Calculated properties

Co2MgO8V2 (C2/m, no. 12), Ge substituting for vanadium, 1-in-4 replacement | PBEsol+U | M_tot per cell 13 μB | largest atomic spin magnetic moment 2.872 μB
BaCa2CuSr (P2/m, no. 10), K substituting for Ba, 1-in-6 replacement | HSEsol | near-Fermi-level density of states (DOS, window half-width ≈ 0.4 eV) 0.814 states/eV per atom
Y4BiAs2Se (P2/m), Ta substituting for Y (next to 3 As, 2 Bi and 1 Se), 1 in 16 | DFT (PBEsol) | substitutional energy 3.47 eV
BaMg2AgSi (I4mm), (100) surface, 4.5 Å film | hybrid DFT (HSE06) | electron work function 2.33 eV
BaIrO6Sr2 (C2/m, no. 12) | MACE-MPA-0 (machine-learned potential) (remark: doubtful: the cell and its end members may not have kept one structure) | excess enthalpy over a mechanical mixture of C2/m Ba3IrO6 and C2/m Sr3IrO6 55.15 meV per atom
Na2S4SnZn (I-42m, no. 121) | DFT (PBEsol) | elastic constant C33 68.80 GPa | elastic constant C44 2.18 GPa | Poisson's ratio from the Hill-averaged bulk and shear moduli 0.413
CGe3Sn2 (Cm, no. 8), Ga substituting for Ge (next to 1 Ge and 3 Sn), 1-in-18 replacement | hybrid DFT (HSE06) | near-Fermi-level density of states (DOS, window half-width ≈ 0.4 eV) 0.065 states/eV per atom
AsCs2SbSr2 (P4mm, no. 99), neutral vacancy on the Cs sublattice (9-fold site), 24-atom supercell | DFT (PBEsol) (remark: doubtful: the moment doesn't fit the electron count, so bands are partly filled on this k-mesh) | computed maximum gap around the Fermi energy 1.208 eV | computed gap between the highest occupied and lowest unoccupied levels 0.000 eV
Ti2NiZn5 (I4/mmm) | PBEsol+DMFT | largest long-lived d-shell local moment in the paramagnetic state 0.412 μB | largest instantaneous d-shell moment m_inst 1.754 μB | quasi-particle mass in units of the bare band mass 1.394
CInZr6 (R-3, no. 148) | DFT (r2SCAN) | unit cell dimension a 8.643 Å | length of lattice vector c 7.813 Å | ρ 6.645 g/cm^3 | mean NN distance 2.380 Å | shortest nearest-neighbor distance 2.265 Å
AlAs3BGa (Imm2, no. 44), neutral vacancy on the Ga sublattice, supercell size: 54 atoms, reference: pure elements | DFT (r2SCAN) (remark: doubtful) | energy of formation 2.59 eV
Cs3Ga2O6Tl (C2/m, no. 12) | DFT (r2SCAN) | compression modulus 100 GPa
InGa5Sb6 (P1), Zn substituting for In, 1 in 4 | DFT (LDA) | computed gap between the highest occupied and lowest unoccupied levels 0.000 eV
Y8Bi3SbTe4 (R-3m), S substituting for Te (site 1 of 2), 1 in 8 | r²SCAN+D3(BJ) | substitutional energy -0.81 eV
TiZrTaSe6 (R3), sheet, 1 layer | rVV10 | ΔHf -0.92 eV atom⁻¹
W5Mo3 (P4/mmm), (110) surface, 4.4 Å film | DFT (r2SCAN) | mean NN distance 2.578 Å | film thickness (nucleus to nucleus) 2.096 Å | shortest nearest-neighbor distance 2.576 Å
CsF3Na2 (010) surface (Immm, no. 71), slab thickness = 9.1 Å | WC | computed smallest direct gap 5.130 eV
BaCoLa2 (P-3m1, no. 164) | HISS | average volume per atom 37.8 A^3/atom
Ba2Ge4Rh5 (Fmmm, no. 69), neutral vacancy on the Rh sublattice (site 1 of 3), supercell size: 33 atoms, reference: pure elements | revTPSS (remark: doubtful: it includes the strain energy of another functional's geometry) | energy of formation 1.80 eV
CdLi2S4Si (I-4, no. 82), vanadium substituting for Si, 1-in-4 replacement | hybrid DFT (HSE06) (remark: doubtful: it includes the strain energy of another functional's geometry) | substitutional energy -0.07 eV
Ca2Zn3 (P4/mbm, no. 127), Cd substituting for Ca, 1-in-12 replacement | DFT (PBEsol) | unit cell dimension a 6.894 Å | length of lattice vector c 4.588 Å | mean dopant–neighbour distance over the 15 closest atoms 3.258 Å | relative change in volume per atom -3.231 %
MgYCo2Cu2 (Imm2) | SevenNet-l3i5 (machine-learned potential) | ΔHf -0.18 eV atom⁻¹
LiI (Fm-3m), Se substituting for I, 1 in 27 | AK13 | M_tot per cell 1.001 μB | largest atomic spin magnetic moment 0.370 μB
Mg2PdSc (110) surface (F-43m, no. 216), slab thickness = 7.1 Å | v2-sregTM | near-Fermi-level density of states (DOS, window half-width ≈ 0.2 eV) 0.860 states/eV per atom
uranium borocarbide (UBC) (Cmcm, no. 63), (100) surface plane, slab thickness = 9.0 Å | DFT (r2SCAN) | near-Fermi-level density of states (DOS, window half-width ≈ 0.2 eV) 1.086 states/eV per atom
IrWO5 (Amm2), N substituting for O (next to 2 W), 2.86% N | hybrid DFT (HSE06) | near-Fermi-level density of states (DOS, window half-width ≈ 0.4 eV) 0.184 states/eV per atom
As5Ca8S (I-4, no. 82), neutral vacancy on the As sublattice (site 1 of 2), supercell size: 28 atoms, reference: pure elements | hybrid DFT (HSE06) (remark: doubtful: it includes the strain energy of another functional's geometry) | energy of formation 1.06 eV
KRhTe2 (R3m, no. 160), Mn substituting for Rh, 1-in-7 replacement | DFT (r2SCAN) | M_tot per cell 4 μB | largest atomic spin magnetic moment 4.204 μB
beryllium diphosphide (BeP2) (P41212, no. 92), (001) surface plane, slab thickness = 12.7 Å | hybrid DFT (HSE06) | ionization potential 5.91 eV
In3Ga2PSb4 (R3m), Bi substituting for Sb (site 2 of 4), 1 in 16 | HSE12 | near-Fermi-level density of states (DOS, window half-width ≈ 0.4 eV) 0.048 states/eV per atom
NbWCr2 (P4/mmm), neutral Nb vacancy, 32-atom cell, from the pure elements | DFT (PBEsol) | energy of formation 4.64 eV
InRu3Sc2 (100) surface (Cmmm, no. 65), slab thickness = 8.8 Å | DFT (r2SCAN) | electron work function 4.32 eV